Formula, Space group, Method, Softest optical mode frequency at q = 0 (negative if unstable) [1/cm]
V5Ti, C2/m, DFT (PBEsol), 134.1
Al2Ag5, R-3m, EAM (force field), 33.10